Calculated properties

r2SCAN on r2SCAN+rVV10 geometries predicts that antimony-doped 2H-WS2 (P63/mmc) at a doping level of 3.7×10²⁰ atoms/cm³ (1% S-site substitution) (bulk layered crystal, periodic array of neutral dopants, at the undoped r2SCAN+rVV10 lattice, no spin-orbit coupling) (remark: the same calculation in HSE06 missed its lab check) has an optical effective mass along c (undoped host with as many holes in rigid bands) of 0.788 m_e and an optical effective mass perpendicular to c (undoped host with as many holes in rigid bands) of 0.679 m_e.
RPBE//rev-vdW-DF2 predicts that the formation of Ta(NH2)(HF)F4* from Ta(NH3)F5* on the N-terminated (10-11) facet of ε-phase TaN (remark: this method puts whole depositions too far uphill) has a reaction energy (each species adsorbed separately) of 0.94 eV.
rev-vdW-DF2 predicts that an adlayer of Al(CH3) on the Al termination of Ni2Al3(10-11) (1.21 nm² cell) has a work function (0.8 per nm²) of 4.08 eV, a mean Bader charge per adsorbate (0.8 per nm²) of 0.35 e, a work function (4.1 per nm²) of 4.36 eV, a work function (5.8 per nm²) of 4.41 eV, a work function (8.3 per nm²) of 4.47 eV and a mean Bader charge per adsorbate (8.3 per nm²) of -0.11 e.
r2SCAN+rVV10//rev-vdW-DF2 gives SiH2Cl adsorbed on Ru/Si-terminated CsCl-type RuSi(110) precovered with 2.1 tmm per nm² (0.97 nm² cell, tmm: trimethylenemethane) (remark: the same calculation in rev-vdW-DF2 missed its lab check on clean surfaces) a formation energy (against SiH4(g), HCl(g) and H2(g)) of -2.57 eV and a change in adsorption energy from the clean surface (positive if weaker) of -0.19 eV.
DFT-HSE06 gives substitutional Au on the Mg site in periclase (magnesium monoxide) (charge 0, spin 1/2, about D4h symmetry, nucleus: Mg with 6 O at 1.93 to 2.13 Å, 4.3 Å from the atom with the most spin, mean of 2 alike) (remark: the isotropic part lacks core polarization) a principal ²⁵Mg hyperfine value (smallest in size) of 0.59 MHz, a principal ²⁵Mg hyperfine value (middle in size) of 0.59 MHz and a principal ²⁵Mg hyperfine value (largest in size) of 0.59 MHz.
HSE06+D3(BJ) gives a Se vacancy with added Cl near the interface of amorphous HfO2 on monolayer WSe2 (1.6 Å into the monolayer WSe2 from interface 1) (remark: one site in one model; its depth differs with its charge) a net spin moment (charge state -2) of 1 μB, a length of the Cl atom's shortest bond, to Hf (charge state -2) of 2.388 Å, an intrinsic atomic orbital (IAO) charge of the Cl atom (charge state -2) of -0.42 e and a largest Hirshfeld spin of one atom, on W (charge state -2) of 0.63 μB.
r2SCAN on r2SCAN+rVV10 geometries gives a surface Si atom (bonded to H and 2 Si; 0.1 Å above the adsorbate-free surface's top heavy atom) beside adsorbed atomic H on (2×1)-reconstructed Si(100) surface with each dimer atom capped by one H (coverage 0.85 per nm²) (remark: a bond of the surface opens) a Bader charge of Si (ground state) of 0.57 e and a local spin moment of Si (ground state) of 0.26 μB.
LC-ωPBE-D3(BJ)/SMD//B3LYP-D4 predicts that HF attack on a SiF3-N(CH3)SiH3 cluster representing SiCN with Si–N bond rupture in aqueous medium (3 further explicit waters, etchant at 1 mol/L, associative path) (remark: this method missed its lab check; the change with temperature is unreliable; ωB97M-V's Si-N barriers are far below those from measured etch rates) has a log10 of the Eyring rate per bond in s⁻¹ (80 °C, 1 mol/L of etchant) of 5.6.
B2GP-PLYP-D3(BJ)//ωB97X-D3(BJ) predicts that the gas-phase dissociative electron attachment e⁻ + Ge(hmds)(OH) → Ge(OH) + hmds⁻ (hmds: bis(trimethylsilyl)amido) (remark: not checked against measurements) has a thermochemical threshold energy at 0 K of 1.45 eV.
r2SCAN+rVV10 predicts that initially bare anatase TiO2(101), after adsorbing 7.8 HCl per nm² (1.16 nm² cell) (remark: a rebuilt layer, which a real surface needn't reach) has a shift of the vacuum level from the unmodified surface (against the potential deep in the slab) of 0.97 eV.
DFT-r2SCAN predicts that interstitial H in amorphous In-Ga-Sn oxide (In:Ga:Sn = 4:1:1) (mean over sites, Fermi level at the conduction band minimum, against ½H2) (remark: a learned potential made the glass; not checked against measurements) has a formation energy (charge +1) of -1.33 eV and a formation energy (charge -1, counting only the hydride at -1) of 1.69 eV.
r2SCAN ΔSCF on r2SCAN+rVV10 geometries predicts that a surface Cu atom (bonded to 7 Cu, and to Zn of the adsorbate; level with the adsorbate-free surface's top heavy atom; one of 4 alike) beside the adsorbed product of the step ZnEt2 → ZnEt* + Et* on bare Cu(110) slab (coverage 0.93 per nm²) (remark: its lab check passed, but had no case like this; the product may have lower forms) has a core-level Cu 2p3/2 binding energy (from the Fermi level, calibrated to one measured line) of 932.54 eV, a core-level Cu 2p3/2 binding-energy shift (relative to the substrate's own line) of -0.26 eV, an initial-state part of the Cu 2p3/2 shift (relative to the substrate's own line) of -0.49 eV and a final-state (screening) part of the Cu 2p3/2 shift (relative to the substrate's own line) of 0.23 eV.
HSE06 ΔSCF on r2SCAN geometries gives the complex formed by substitutional Cl on the O site and substitutional Si on the Zr site in monoclinic zirconium oxide (space group P2_1/c, #14) (charge +1, on the O site with 3 Zr at 2.05 to 2.16 Å, atom: Cl with 1 Si at 2.32 Å, 2 Zr at 2.52 to 2.54 Å and 7 O at 2.71 to 2.96 Å, part of the defect) (remark: such values missed their lab check, which had only other elements) a core-level Cl 2p binding-energy shift (relative to Cl on O's site at charge +1) of -0.31 eV.
HSE06 ΔSCF on r2SCAN+rVV10 geometries predicts that a surface Al atom (bonded to F and 3 N; 1.7 Å below the adsorbate-free surface's top heavy atom) beside intact adsorbed SiH4 on AlN(0001) slab with three F adatoms per four first-layer Al atoms (coverage 1.00 per nm²) (remark: its lab check passed, but had no case like this; the slab has an unscreened polarization field; the slab's own field lowers the top's lines by roughly 0.55 eV against the substrate's; a bond of the surface opens) has a core-level Al 2p3/2 binding-energy shift (relative to the substrate's own line) of -0.31 eV.
HSE06 on r2SCAN geometries gives an O atom (bonded to 2 Ga and 1 Zn; 3.41 Å from the defect) at an O vacancy with one H 3.5 Å away (charge -1; as H on metal; the missing O was bonded to 3 In and 1 Zn; the metals nearest to the vacant site are Zn at 1.5 Å, Zn at 1.7 Å, Zn at 1.8 Å, Zn at 2.4 Å and Zn at 3.2 Å) in amorphous-phase InGaZnO4 (remark: such values missed their lab check; a learned potential made the glass; metals trap two of the electrons, and in HSE06 such forms are almost never as stable as charge +1; includes a lasting rearrangement of the glass) a quadrupole coupling C_Q of ¹⁷O of 3.75 MHz.
r2SCAN+rVV10//rev-vdW-DF2 predicts that C* on Ni/Si-terminated NiSi(111) with 8.6 CO* per nm² (1.16 nm² cell) (remark: the same calculation in rev-vdW-DF2 missed its lab check on clean surfaces; the surface itself rearranges) has a formation energy (against CH4(g) and H2(g)) of 2.30 eV and a change in adsorption energy from the clean surface (positive if weaker) of 0.37 eV.